Compound & System & Functional & Remark & Quadrupole coupling C_Q of ¹⁷O [MHz] & Field-gradient asymmetry η \\
\hline
a-InGaZnO$_{4}$ model prepared by cooling at 270 K/ps & O atom (bonded to 1 In and 2 Ga; to 1 In, 2 Ga and 1 Zn without the defect; 3.80 Å from the defect) at an O vacancy (charge +2; the missing O was bonded to 2 In and 2 Zn; nearest metals Zn at 1.6 Å, Zn at 1.9 Å, In at 2.5 Å, In at 2.6 Å and Ga at 3.0 Å) & r2SCAN & such values missed their lab check; a learned potential made the glass; includes a lasting rearrangement of the glass & 4.07 & 0.28 \\